## Na₂UPuN₄ [P2/m, #10]
DFT-r2SCAN results
energy of formation: -1.2 eV per atom

## Eu(CH₃ON)₂(HCO₂)₃ [C2, #5]
DFT-r2SCAN results
energy of formation: -1.0 eV per atom

## Rb₂Sc₂US₆ [C2/m, #12]
r2SCAN+rVV10 results
energy of formation: -2.0 eV per atom

## SrHfVO₅ [C2/c, #15]
r2SCAN+U results
energy of formation: -3.2 eV per atom

## Y₃Te₂S [C2/m, #12]
r2SCAN+rVV10 results
energy of formation: -1.8 eV per atom

## Zr3NiPt2ZnGa2 [Amm2]
DFT-r2SCAN results
energy of formation: -0.9 eV per atom

## Rb₃K₃CdBr₈ [R3̄m, #166]
r2SCAN+rVV10 results
energy of formation: -1.8 eV per atom

## Na₃MnRh₃O₈ [R3̄m, #166]
r2SCAN+U results
energy of formation: -1.5 eV per atom

## Hg₃Se₂S [Cmc2₁, #36]
r2SCAN+rVV10 results
energy of formation: -0.2 eV per atom

## NaScZrO4 [Pmc21]
DFT-r2SCAN results
energy of formation: -3.4 eV per atom

## SrBi₂FeO₆ [R3, #146]
r2SCAN+U results
energy of formation: -1.7 eV per atom

## Pt₂AuZn₃ [P4/mmm, #123]
DFT-r2SCAN results
energy of formation: -0.5 eV per atom

## Sc₃Ni₂CuZn₃ [P6̄2m, #189]
DFT-r2SCAN results
energy of formation: -0.4 eV per atom

## SrFe2Rh3 [P6/mmm]
DFT-r2SCAN results
energy of formation: -0.1 eV per atom

## SrCoAs₂ [P4/nmm, #129]
DFT-r2SCAN results
energy of formation: -0.7 eV per atom

## Ag3Hf3S8 [R-3m]
DFT-r2SCAN results
energy of formation: -1.2 eV per atom

## K8I4BrCl3 [R-3m]
r2SCAN+rVV10 results
energy of formation: -1.9 eV per atom

## MoMn₂Ir [Imm2, #44]
DFT-r2SCAN results
energy of formation: -0.2 eV per atom

## KH3P2O6 [P21/c]
DFT-r2SCAN results
energy of formation: -1.8 eV per atom

## Pt8Cu2Sb [C2/m]
DFT-r2SCAN results
energy of formation: -0.1 eV per atom

## GaHTe [Cm, #8]
r2SCAN+rVV10 results
energy of formation: -0.3 eV per atom

## BaGeF₆ [R3̄, #148]
DFT-r2SCAN results
energy of formation: -3.4 eV per atom

## LaCmS₃ [Pnma, #62]
DFT-r2SCAN results
energy of formation: -2.4 eV per atom

## Zr₆Rh₅Pd [Immm, #71]
DFT-r2SCAN results
energy of formation: -0.8 eV per atom

## CaLa₃Se₄ [Cmmm, #65]
r2SCAN+rVV10 results
energy of formation: -2.3 eV per atom

## Ba₂HfS₄ [I4/mmm, #139]
r2SCAN+rVV10 results
energy of formation: -2.3 eV per atom

## ZrCoGa₂ [Cmcm, #63]
DFT-r2SCAN results
energy of formation: -0.5 eV per atom

## PuGeF₆ [R3̄m, #166]
r2SCAN+U results
energy of formation: -3.1 eV per atom

## Ca₃NiIn₃Ge₂ [P6̄2m, #189]
DFT-r2SCAN results
energy of formation: -0.6 eV per atom

## Ca3Ge [P21/m]
DFT-r2SCAN results
energy of formation: -0.4 eV per atom

## LiMn₃F₇ [Cmcm, #63]
r2SCAN+U results
energy of formation: -2.9 eV per atom

## MgV₅O₁₀ [P1, #1]
r2SCAN+U results
energy of formation: -2.5 eV per atom